Q: What does harmonic phonons in HSE06 (as a correction to r2SCAN's) give for Ba3O7Ti2 (Fmm2)?
A: The ⟨ωph⟩ (HSE06) is 299 1/cm, the ZPE (HSE06) is 55.6 meV atom⁻¹, the minimum phonon frequency over cell-doubling q-points from HSE06 (negative values denote imaginary frequencies) is 37 1/cm, the phonon ω_max (HSE06) is 778 1/cm, the HSE06 rms displacement of Ti along one axis at 0 K is 0.0388 Å and the Ti mean force constant ⟨F⟩ from HSE06 is 333 N/m.

Task: estimate the harmonic phonons in HSE06 (as a correction to r2SCAN's) result for As2Ba2Zn (Ibam).
Answer: ⟨ωph⟩ (HSE06) 109 1/cm, ZPE (HSE06) 20.3 meV atom⁻¹, minimum phonon frequency over cell-doubling q-points from HSE06 (negative values denote imaginary frequencies) 32 1/cm, phonon ω_max (HSE06) 204 1/cm and HSE06 rms displacement of Zn along one axis at 0 K 0.0476 Å

Task: estimate the harmonic phonons in HSE06 (as a correction to r2SCAN's) result for BaMg2O3 (Immm).
Answer: ⟨ωph⟩ (HSE06) 323 1/cm, ZPE (HSE06) 60.1 meV atom⁻¹, minimum phonon frequency over cell-doubling q-points from HSE06 (negative values denote imaginary frequencies) 58 1/cm, phonon ω_max (HSE06) 626 1/cm, HSE06 rms displacement of O along one axis at 0 K 0.0571 Å and O mean force constant ⟨F⟩ from HSE06 153 N/m

Task: estimate the harmonic phonons in HSE06 (as a correction to r2SCAN's) result for Lu2MoO6 (C2/c).
Answer: ⟨ωph⟩ (HSE06) 360 1/cm, ZPE (HSE06) 66.9 meV atom⁻¹, minimum phonon frequency over cell-doubling q-points from HSE06 (negative values denote imaginary frequencies) 40 1/cm, phonon ω_max (HSE06) 919 1/cm, HSE06 rms displacement of O along one axis at 0 K 0.0563 Å and O mean force constant ⟨F⟩ from HSE06 234 N/m

Q: What does harmonic phonons in HSE06 (as a correction to r2SCAN's) give for Ruddlesden-Popper Ba2O4Zr (I4/mmm)?
A: The ⟨ωph⟩ (HSE06) is 252.8 1/cm, the ZPE (HSE06) is 47.0 meV atom⁻¹, the minimum phonon frequency over cell-doubling q-points from HSE06 (negative values denote imaginary frequencies) is 30 1/cm and the highest phonon wavenumber from the HSE06 hybrid functional is 784 1/cm.

Task: estimate the harmonic phonons in HSE06 (as a correction to r2SCAN's) result for Ruddlesden–Popper Ba3O7Zr2.
Answer: ⟨ωph⟩ (HSE06) 265.3 1/cm, ZPE (HSE06) 49.3 meV atom⁻¹, minimum phonon frequency over cell-doubling q-points from HSE06 (negative values denote imaginary frequencies) 30 1/cm and highest phonon wavenumber from the HSE06 hybrid functional 792 1/cm

Task: estimate the harmonic phonons in HSE06 (as a correction to r2SCAN's) result for GeO4Ti (Cmmm).
Answer: ⟨ωph⟩ (HSE06) 423 1/cm, ZPE (HSE06) 78.7 meV atom⁻¹, minimum phonon frequency over cell-doubling q-points from HSE06 (negative values denote imaginary frequencies) 104 1/cm, phonon ω_max (HSE06) 854 1/cm, HSE06 rms displacement of Ti along one axis at 0 K 0.0393 Å and Ti mean force constant ⟨F⟩ from HSE06 348 N/m

Q: What does harmonic phonons in HSE06 (as a correction to r2SCAN's) give for Li8PbO6 (R-3)?
A: The ⟨ωph⟩ (HSE06) is 389 1/cm, the ZPE (HSE06) is 72.3 meV atom⁻¹, the minimum phonon frequency over cell-doubling q-points from HSE06 (negative values denote imaginary frequencies) is 81 1/cm, the phonon ω_max (HSE06) is 731 1/cm, the HSE06 rms displacement of Li along one axis at 0 K is 0.083 Å and the Li mean force constant ⟨F⟩ from HSE06 is 83 N/m.